Calculated properties

Calculations on orthorhombic CuTa₂O₆ in Pmmm with r²SCAN+U yield an other spins edge below the valence band top of 0.14 eV and an other spins edge above the conduction band bottom of 0.08 eV.
With r²SCAN+U, we obtain for monoclinic Tl₂Cu₃RuF₁₂ in C2/m an other spins edge below the valence band top of 0.67 eV and an other spins edge above the conduction band bottom of 0.78 eV.
With r²SCAN+U, we obtain for monoclinic RbPb₂PuBr₈ in P2/m an other spins edge below the valence band top of 0.52 eV and an other spins edge above the conduction band bottom of 1.05 eV.
With r²SCAN+U, we obtain for orthorhombic Fe₂AlO₂(BO₃) in Pbam an other spins edge below the valence band top of 0.44 eV and an other spins edge above the conduction band bottom of 0.21 eV.
With r²SCAN+U, we obtain for monoclinic ZnCrSnF₆ in Cc an other spins edge below the valence band top of 1.65 eV and an other spins edge above the conduction band bottom of 0.21 eV.
Calculations on cubic Fr₂LiAmI₆ in Fm3̄m with r²SCAN+rVV10 yield an other spins edge below the valence band top of 0.36 eV and an other spins edge above the conduction band bottom of 2.89 eV.
With r2SCAN, we obtain for K3EuV2O8 in P21/m an other spins edge below the valence band top of 0.23 eV and an other spins edge above the conduction band bottom of 3.24 eV.
With r²SCAN+rVV10, we obtain for C30H18CuN2O8Re2S10 in P-1 an other spins edge below the valence band top of 0.12 eV and an other spins edge above the conduction band bottom of 0.82 eV.
Calculations on rhombohedral Ti₃V₂W(PO₄)₆ in R3 with r²SCAN+U yield an other spins edge below the valence band top of 0.18 eV and an other spins edge above the conduction band bottom of 0.06 eV.
Calculations on triclinic C₂₀H₁₈F₄N₂NiO₆ in P1̄ with r²SCAN+rVV10 yield an other spins edge below the valence band top of 0.25 eV and an other spins edge above the conduction band bottom of 0.02 eV.
Calculations on triclinic Gd₅Co₂O₁₂ in P1 with r²SCAN+U yield an other spins edge below the valence band top of 0.08 eV and an other spins edge above the conduction band bottom of 0.31 eV.
With r²SCAN+rVV10, we obtain for monoclinic Au₃F₈ in P2₁/c an other spins edge below the valence band top of 0.22 eV and an other spins edge above the conduction band bottom of 0.68 eV.
Calculations on triclinic Gd(NO₃)₃·6H₂O in P1̄ with r²SCAN+rVV10 yield an other spins edge below the valence band top of 0.08 eV and an other spins edge above the conduction band bottom of 0.01 eV.
With r2SCAN, we obtain for monoclinic Fr₅OsO₆ in C2/m an other spins edge below the valence band top of 1.49 eV and an other spins edge above the conduction band bottom of 0.16 eV.
Calculations on PbMnBr6 in P-31m with r²SCAN+U+rVV10 yield an other spins edge below the valence band top of 0.05 eV and an other spins edge above the conduction band bottom of 2.17 eV.
Calculations on rhombohedral LaCrF₆ in R3̄m with r²SCAN+U yield an other spins edge below the valence band top of 1.67 eV and an other spins edge above the conduction band bottom of 0.05 eV.
With r²SCAN+U+rVV10, we obtain for MnF5 in Pbcm an other spins edge below the valence band top of 0.57 eV and an other spins edge above the conduction band bottom of 2.05 eV.
Calculations on tetragonal NaSr₂UF₈ in I4/mmm with r²SCAN+U yield an other spins edge below the valence band top of 5.72 eV and an other spins edge above the conduction band bottom of 0.11 eV.
With r2SCAN, we obtain for CoC2N4H2 in Pnnm an other spins edge below the valence band top of 0.27 eV and an other spins edge above the conduction band bottom of 2.59 eV.
Calculations on CaMg30TiO32 in P4/mmm with r²SCAN+U yield an other spins edge below the valence band top of 4.30 eV and an other spins edge above the conduction band bottom of 0.04 eV.
With r²SCAN+U, we obtain for monoclinic Li₂₁Fe₄O₁₆ in C2 an other spins edge below the valence band top of 1.11 eV and an other spins edge above the conduction band bottom of 1.27 eV.
With r²SCAN+U, we obtain for rhombohedral NiTi₃Sn₂(PO₄)₆ in R3 an other spins edge below the valence band top of 0.04 eV and an other spins edge above the conduction band bottom of 0.00 eV.
Calculations on orthorhombic CsUTe₆ in Pnma with r²SCAN+rVV10 yield an other spins edge below the valence band top of 0.51 eV and an other spins edge above the conduction band bottom of 0.40 eV.
Calculations on E-type Eu₂Si₂O₇ in Pnma with r2SCAN yield an other spins edge below the valence band top of 0.60 eV and an other spins edge above the conduction band bottom of 3.85 eV.